DFT results

1. alpha-quartz SiO2 [P3221], Mg on Si's site next to P on Si's site, charge 0, spin 1/2, about C1 symmetry, nucleus: P with 4 O at 1.48 to 1.55 Å, part of the defect, 4.16 Å from the atom with the most spin: hybrid DFT (HSE06) (remark: HSE06, which gave the structure, may spread the hole too far) spin-up minus spin-down electron count in the atom's Voronoi cell 0.000 electrons
2. diamond cubic Si [Fd-3m], B on Si's site next to interstitial Cr, charge +1, spin 2, about Cs symmetry, nucleus: Si with 4 Si at 2.35 to 2.36 Å, 4.81 Å from the atom with the most spin, mean of 3 alike: hybrid DFT (HSE06) spin-up minus spin-down electron count in the atom's Voronoi cell 0.018 electrons, spin-up minus spin-down s occupation in the atom's PAW sphere 0.002 electrons, p-projected spin magnetization within the atom's PAW sphere 0.005 electrons, d-projected spin magnetization within the atom's PAW sphere 0.001 electrons
3. 4H-SiC [P63mc], B on C's site next to interstitial H, 4H polytype, charge -1, spin 1/2, on the quasi-cubic site of C, about Cs symmetry, nucleus: Si with 1 H at 1.68 Å, 3 C at 1.87 to 1.90 Å and 1 B at 1.98 Å, 1.68 Å from the atom with the most spin: r2SCAN on HSE06 geometries (remark: this charge is never the stable one) spin-up minus spin-down electron count in the atom's Voronoi cell 0.051 electrons
4. monoclinic hafnia [#14], (Si_Hf + V_Hf) complex, charge -3, spin 1/2, about C1 symmetry, nucleus: Hf with 7 O at 2.03 to 2.23 Å, 2.11 Å from the atom with the most spin: PBEsol on HSE06 geometries spin-up minus spin-down electron count in the atom's Voronoi cell -0.014 electrons